{"formula": "Rb3BS3", "sg": "P21/c", "xc": "r2SCAN+rVV10", "shortest B–S bond length [Å]": 1.83, "shortest Rb–B bond length [Å]": 3.20, "shortest Rb–S bond length [Å]": 3.27}
{"formula": "PbCd2NpO6", "sg": "R3", "xc": "DFT (r2SCAN)", "shortest Np–O bond length [Å]": 2.08, "shortest Cd–O bond length [Å]": 2.23, "shortest Pb–O bond length [Å]": 2.39}